HSE06 run on Sr2Ni3, slab model of the (110) surface, thickness ≈ 9 Å finished: density of electronic states g(E) within roughly 0.2 eV on either side of the Fermi level = 0.488 states/eV per atom
HSE06 run on UB2C (Pmma), (001) surface, 8.1 Å film finished: density of electronic states g(E) within roughly 0.2 eV on either side of the Fermi level = 0.477 states/eV per atom
r²SCAN run on La6Te3SeS2 (No. 12), (010) slab, 19.3 Å thick film finished: density of electronic states g(E) within roughly 0.2 eV on either side of the Fermi level = 0.582 states/eV per atom
GGA-PBEsol run on Pd3AgCu2 (No. 164), (10-10) slab, 4.7 Å thick film finished: density of electronic states g(E) within roughly 0.2 eV on either side of the Fermi level = 0.827 states/eV per atom
r²SCAN run on BaCuBiAs (No. 129) finished: density of electronic states g(E) within roughly 0.2 eV on either side of the Fermi level = 0.507 states/eV per atom
HSE06 run on Pd2CuIn (No. 139), (100) slab, 10.1 Å thick film (remark: doubtful) finished: density of electronic states g(E) within roughly 0.2 eV on either side of the Fermi level = 0.293 states/eV per atom
GGA-PBEsol run on NiCuSn2 (No. 164) finished: density of electronic states g(E) within roughly 0.2 eV on either side of the Fermi level = 0.396 states/eV per atom, mean Fermi velocity ⟨v_F⟩ = 8.556 10⁵ m/s
r2SCAN+rVV10+SOC run on Hf2Al (No. 140), (100) slab, 10.1 Å thick film finished: density of electronic states g(E) within roughly 0.2 eV on either side of the Fermi level = 0.770 states/eV per atom
GGA-PBEsol run on CaPtSiGe2 (No. 107), (100) slab, 4.4 Å thick film finished: density of electronic states g(E) within roughly 0.2 eV on either side of the Fermi level = 0.716 states/eV per atom
HSE06 run on CrWCN (No. 156), (11-20) slab, 8.4 Å thick film finished: density of electronic states g(E) within roughly 0.2 eV on either side of the Fermi level = 0.160 states/eV per atom
GGA-PBEsol run on BaIrRhB2 (No. 119), (100) slab, 5.8 Å thick film finished: density of electronic states g(E) within roughly 0.2 eV on either side of the Fermi level = 0.497 states/eV per atom
HSE06 run on Fe2CoPtB2 (No. 42), (110) slab, 3.7 Å thick film finished: density of electronic states g(E) within roughly 0.2 eV on either side of the Fermi level = 0.293 states/eV per atom, spin polarization near the Fermi level = -21.48 %, largest on-site spin moment = 3.238 Bohr magnetons
EV93 run on FeCoNi2 (P-3m1), (11-20) surface, 4.9 Å film finished: density of electronic states g(E) within roughly 0.2 eV on either side of the Fermi level = 1.253 states/eV per atom, spin polarization near the Fermi level = -73.85 %, largest on-site spin moment = 3.047 Bohr magnetons
r²SCAN run on Ti2Ni2CuAl5 (No. 127), (100) slab, 4.3 Å thick film finished: density of electronic states g(E) within roughly 0.2 eV on either side of the Fermi level = 0.863 states/eV per atom
vdW-DF-C09 run on Sc5RuPd4 (P4/mmm), (110) surface, 4.6 Å film finished: density of electronic states g(E) within roughly 0.2 eV on either side of the Fermi level = 0.662 states/eV per atom
GGA-PBEsol run on NbW2Mo (No. 71), (010) slab, 9.0 Å thick film finished: density of electronic states g(E) within roughly 0.2 eV on either side of the Fermi level = 0.699 states/eV per atom